r²SCAN+U+rVV10 run on WRb2Br4F2 in C2/m, No. 12 finished: net moment = 0.00 μB/atom
r²SCAN+U run on CrPbKF6 in P-31c, No. 163 finished: net moment = 0.33 μB/atom